First-principles data

(101̄1) Sc₄NiPt₂Zn surface in R3̄m, #166, terminated by half a layer of Zn over Sc by r2SCAN => specific surface energy 1.42 J/m2
(101̄) Cs₂KRh(CN)₆ surface in P2₁/c, #14, terminated by N over CN and CN by r2SCAN => specific surface energy 0.22 J/m2
(0001) hexagonal perovskite Ba₃CaRu₂O₉ surface, terminated by half a layer of Ca over 3 O by r2SCAN => specific surface energy 1.07 J/m2
(110) V₆PtGa surface in Pm3̄, #200, terminated by half a layer of V over 2 V and PtGa by r2SCAN => specific surface energy 2.71 J/m2
(111) Pb surface in Fm3̄m, #225, terminated by Pb over Pb by r2SCAN => specific surface energy 0.32 J/m2; vs expt.: Pb (fcc, Fm-3m): mean surface energy 0.61 J/m² (value for 0 K)
(001) Zn₃Ta₂O₈ surface in C2/c, #15, terminated by half a layer of Zn over O, O, Ta, 2 O, Zn, 2 O, Ta, O, O, 2 Zn and O by r2SCAN => specific surface energy 1.02 J/m2
CaFe2(P2O7)2 in P-1, (001) surface, ending in half a plane of CaFe over O by r²SCAN+U => specific surface energy 0.96 J/m2
(11̄1) C₁₂H₁₀Cl₃N₂Sb surface in P1̄, #2, terminated by H (out of CH₂) over HCl, H, H, half a layer of C₄H₂, C₂Cl, CH (out of CH₂) and C by r²SCAN+rVV10 => specific surface energy 0.17 J/m2
NbCo2B in P21/c, (011) surface, ending in Co over B by r2SCAN => specific surface energy 2.84 J/m2
(111̄) Ba₂GeP₂ surface in P2₁/c, #14, terminated by P over Ba by r²SCAN+rVV10 => specific surface energy 0.64 J/m2
(101) SrCu₂(SeO₃)₂Cl₂ surface in P2₁, #4, terminated by Cl over CuCl, SeO and SrO by r2SCAN => specific surface energy 0.43 J/m2
(100) USbTe surface in P4/nmm, #129, terminated by half a layer of USbTe over USbTe by r²SCAN+rVV10 => specific surface energy 1.12 J/m2
(0001) Cr₂GeC MAX phase surface, terminated by half a layer of Ge over Cr by r2SCAN => specific surface energy 1.98 J/m2
(001) C₆H₅K₂NaO₇ surface in P1̄, #2, terminated by H over O by r²SCAN+rVV10 => specific surface energy 0.21 J/m2
(101) MgPtSi surface in Pnma, #62, terminated by Mg₂Si over Pt by r2SCAN => specific surface energy 1.17 J/m2
maslovite (BiPtTe), (210) surface plane, terminated by half a layer of Pt over BiTe by r²SCAN+rVV10 => specific surface energy 0.67 J/m2
(010) TiVO₄ surface in P2₁/c, #14, terminated by 2 O over TiV by r²SCAN+U => specific surface energy 0.92 J/m2
romarchite (SnO), (103) surface plane, terminated by Sn over O by r²SCAN+rVV10 => specific surface energy 0.45 J/m2
(001) BaCaSi surface in Pnma, #62, terminated by Ba over Si by r2SCAN => specific surface energy 0.62 J/m2
(011̄1) Co₂Ga₃ surface in P3̄m1, #164, terminated by Ga over Co by r2SCAN => specific surface energy 1.41 J/m2
(111) Nd₂CoMnO₆ surface in P2₁/c, #14, terminated by O over 3 O by r²SCAN+U => specific surface energy 1.40 J/m2
(010) KNH₂SO₃ surface in Pbcm, #57, terminated by 2 O over 2 H by r2SCAN => specific surface energy 0.17 J/m2
(100) B2 ZrCo surface, terminated by half a layer of Zr over Co by r2SCAN => specific surface energy 2.74 J/m2
SrAu3In3 in Pmmn, (001) surface, ending in Au over 2 In by r2SCAN => specific surface energy 0.80 J/m2
(010) BaYAuTeSe₂ surface in Cmcm, #63, terminated by Ba over 2 Se by r²SCAN+rVV10 => specific surface energy 0.58 J/m2
(001) ZnMn₂F₆ surface in P4₂/mnm, #136, terminated by half a layer of ZnF₂ over MnF₂ by r²SCAN+U => specific surface energy 0.79 J/m2
(112̄0) MgZnO₂ surface in R3̄m, #166, terminated by MgZnO₂ over MgZnO₂ by r2SCAN => specific surface energy 2.04 J/m2
Sr2ZnO3 in Pnma, (100) surface, ending in Sr over O by r2SCAN => specific surface energy 1.26 J/m2
InSbSe3 in Pnma, (102) surface, ending in Se over InSbSe by r²SCAN+rVV10 => specific surface energy 0.32 J/m2
(100) CsPO₂S surface in P1̄, #2, terminated by O over CsS by r²SCAN+rVV10 => specific surface energy 0.23 J/m2
Sc3Se4 in Cmmm, (010) surface, ending in half a plane of ScSe2 over Sc2Se2 by r2SCAN => specific surface energy 0.53 J/m2
B2 PdBe in Pm-3m, (111) surface, ending in half a plane of Pd over Be by r2SCAN => specific surface energy 2.08 J/m2